defect chalcopyrite Ga2HgSe4 (space group I-4) by DD-r2SCANH with spin-orbit coupling → calculated energy band gap 1.98 eV [experimental value: band gap = 1.95 eV (defect chalcopyrite, 298 K)]